RhPd2Ag in R-3m
functional: r²SCAN
Rh 4d orbital occupancy per atom: 8.1
E_F-referenced center of mass of the occupied Rh 4d partial DOS: -2.53 eV
Pd 4d orbital occupancy per atom: 9.3
E_F-referenced center of mass of the occupied Pd 4d partial DOS: -2.61 eV
Ag 4d orbital occupancy per atom: 9.8
E_F-referenced center of mass of the occupied Ag 4d partial DOS: -4.54 eV